Calculated properties

FeTiTe₃ (space group P2₁/m, no. 11) was studied in r2SCAN+rVV10, where its C46 equals -5.6 GPa. Within r2SCAN+U, MnFeTi₂O₆ (space group P1, no. 1) is found to have a C44 of 56.3 GPa, a C55 of 55.4 GPa, a C66 of 80.9 GPa, a C14 of -5.4 GPa, a C15 of -17.8 GPa and a C16 of 0.3 GPa. BaWO₃(SeO₃) (space group P2₁/c, no. 14) was studied in DFT-r2SCAN, where its C11 equals 93.7 GPa, its C12 equals 46.0 GPa, its C13 equals 32.2 GPa, its C22 equals 122 GPa, its C23 equals 47.0 GPa and its C33 equals 82.2 GPa. Within DFT-r2SCAN, Ba₂BiGa₁₁O₂₀ (space group Cm, no. 8) is found to have a C11 of 144 GPa, a C12 of 60.3 GPa, a C13 of 60.5 GPa, a C22 of 178 GPa, a C23 of 76.5 GPa and a C33 of 185 GPa. Within DFT-r2SCAN, La₃Mg₅Ag₂ (space group P4/mbm, no. 127) is found to have a C11 of 66.7 GPa, a C12 of 25.4 GPa, a C13 of 39.6 GPa, a C33 of 61.0 GPa, a C44 of 33.7 GPa and a C66 of 18.0 GPa. BeZnSn₂As₄ (space group I-4, no. 82) was studied in DFT-r2SCAN, where its C11 equals 102 GPa, its C12 equals 47.2 GPa, its C13 equals 45.7 GPa, its C33 equals 105 GPa, its C44 equals 51.5 GPa and its C66 equals 52.7 GPa. Within r2SCAN+rVV10, C20H20Cl2N2O4 (space group P-1) is found to have a C11 of 24.5 GPa, a C12 of 11.3 GPa, a C13 of 14.9 GPa, a C22 of 19.6 GPa, a C23 of 9.4 GPa and a C33 of 22.2 GPa. C9H10AsNO4 (space group P-1) was studied in r2SCAN+rVV10, where its C24 equals 6.5 GPa, its C25 equals 0.0 GPa, its C26 equals 3.0 GPa, its C34 equals 7.5 GPa, its C35 equals -1.4 GPa and its C36 equals -1.3 GPa. LaRhO3 (space group Pnma) was studied in DFT-r2SCAN, where its C11 equals 236 GPa, its C12 equals 126 GPa, its C13 equals 186 GPa, its C22 equals 346 GPa, its C23 equals 135 GPa and its C33 equals 251 GPa. Within DFT-r2SCAN, Ag6S2F3 (space group P-1) is found to have a C45 of 0.8 GPa, a C46 of -1.7 GPa and a C56 of 0.9 GPa. YMg₃Ru (space group P2₁/m, no. 11) was studied in DFT-r2SCAN (remark: elastically unstable), where its C44 equals -1.5 GPa, its C55 equals 9.9 GPa, its C66 equals 29.7 GPa, its C15 equals 11.8 GPa, its C25 equals -0.8 GPa and its C35 equals -5.4 GPa. Within r2SCAN+rVV10, Y5GaTe5 (space group C2/m) is found to have a C44 of 22.4 GPa, a C55 of 40.2 GPa, a C66 of 23.4 GPa, a C15 of -14.3 GPa, a C25 of 0.3 GPa and a C35 of 12.2 GPa.